First-principles data

compound; symmetry; case; method; remark; result
polar orthorhombic Pca2₁ Hf0.5Zr0.5O2 with an O vacancy at the 180° domain wall on (110); -; with the tetragonal pattern reversed and the polar layers in register, cations ordered in planes that alternate along c, charge +2, defect at (0.25, 0.75, 0.25) of the non-polar parent's cell, 3-fold O site, one defect per 74 Å² of wall, wall moving with oxygen crossing the cation plane; r2SCAN on r2SCAN+rVV10 geometries; "not checked against measurements; depends on the cell's width; a lower path may be missing; uncorrected for its images' field, which can attract the wall"; "barrier for the wall to step through the defect (easier direction) 0.241 eV; barrier for the wall to step through the defect (harder direction) 1.148 eV; highest overall climb for the wall to pass the defect (easier direction) 1.112 eV; highest overall climb for the wall to pass the defect (harder direction) 1.148 eV"
bare W(110) surface; -; full inhibitor layer of hexamethyldisilazane (bound by SiMe3(NHSiMe3) → Si2C6H18N* + ½ H2), inhibitor coverage 2.0 nm⁻² (molecules), 1.48 nm² cell; RPBE//r2SCAN+rVV10; "r2SCAN+rVV10 missed its lab check on layers' densities and losses; a molecule has in effect broken"; mean reaction energy per molecule 1.30 eV
ZnGaInO4; P2/m, no. 10; zinc–zinc complex (Zn_Ga–Zn_Ga), Ga and Zn ordered in rows, charge 0, spin 1, about C2h symmetry, nucleus: Zn with 4 O at 1.93 to 2.01 Å, part of the defect, 2.01 Å from the atom with the most spin, mean of 2 alike; DFT-HSE06; the isotropic part lacks core polarization; "isotropic ⁶⁷Zn hyperfine coupling a -20.3 MHz; axial ⁶⁷Zn hyperfine coupling b (A∥ = a + 2b) 1.95 MHz"
gaseous InMe2(NEt2); -; name: (diethylamido)dimethylindium; ωB97X-D3(BJ); -; "Hirshfeld charge on the In atom 0.59 e; Hirshfeld charge on each methyl ligand -0.18 e; Hirshfeld charge on the diethylamido ligand -0.23 e"
amorphous In-Ga-Zn oxide (In:Ga:Zn = 3:1:1); -; "In atom (bonded to 5 O; to 6 O without the defect; 3.11 Å from the defect) at an O vacancy holding one H (charge +1; as H on metal; the missing O was bonded to 2 In and 2 Zn; nearest metals Zn at 1.8 Å, In at 2.2 Å, Zn at 2.6 Å, In at 3.1 Å and Ga at 3.1 Å)"; LAK on r2SCAN geometries; "such values missed their lab check, which had only other elements; a learned potential made the glass"; quadrupole coupling C_Q of ¹¹⁵In 254 MHz
loss of one H from SiHOC(CH3)(CHC(CH3)(O))* to form SiOC(CH3)(CHC(CH3)(O))* and H* on mixed Ni/Si-terminated NiSi(111); -; -; harmonic transition-state theory on optB88-vdW//rev-vdW-DF2; "the same calculation in rev-vdW-DF2 missed its lab check on barriers; the saddle has no imaginary mode on a rigid slab; the saddle is mainly another motion than the bond's breaking"; "log10 of the forward rate constant in s⁻¹ (200 °C) 4.6; log10 of the forward rate constant in s⁻¹ (300 °C) 5.9; log10 of the forward rate constant in s⁻¹ (400 °C) 6.7"
H3O⁺-assisted cleavage of the Ge–O bond by HF in water for the GeCl(OH)2-OGeH3 cluster model of GeO2; -; extra explicit H2O: 3, etchant: 1 mol/L, preassociated, mechanism: associative; PBE0-D3(BJ)/SMD//B3LYP-D4; this method missed its lab check; "Gibbs energy of the reactant complex relative to the separated reactants (25 °C) 19.9 kJ/mol; Gibbs energy of the first transition state relative to the separated reactants (Ge-F forms and H transfer, 25 °C) 41.3 kJ/mol; Gibbs energy of the first intermediate relative to the separated reactants (adduct, 25 °C) 25.3 kJ/mol; Gibbs energy of the second intermediate relative to the separated reactants (adduct, 25 °C) 7.3 kJ/mol; Gibbs energy of the third transition state relative to the separated reactants (Ge-O breaks, 25 °C) 29.1 kJ/mol; Gibbs energy of the product complex relative to the separated reactants (25 °C) 12.8 kJ/mol"
Si2H6 on defective single-layer MoS2 (unsupported), with 1 in 16 S sites of the top S layer vacant; -; coverage 0.72 per nm², reacted: split into SiH2 (on Mo) and SiH4 (unbound), 1 Si-H and 1 Si-Si bonds opened and 1 Si-H bond formed; r2SCAN+rVV10; "not checked against measurements; other products may be lower"; reactive adsorption energy from the gas (negative if exothermic) -1.15 eV